{"formula": "Ta2Te3", "case": "sheet", "xc": "r²SCAN+SOC", "remark": "doubtful", "DOS within ~0.4 eV of EF [states/eV per atom]": 0.354}
{"formula": "Mg4Zn3", "sg": "P6/mmm", "case": "point defect Cd(Mg) (14-fold site), site fraction 1/24", "xc": "vdW-DF-C09", "DOS within ~0.4 eV of EF [states/eV per atom]": 0.308}